{"compound": "C6H7NO3", "space_group": "P21/m, No. 11", "method": "r2SCAN+rVV10", "electron mass parallel to the b-axis [m_0]": 2.7, "electron mass 8° off the [10−1] direction [m_0]": 2.9, "electron mass 15° off the [101] direction [m_0]": 3.7}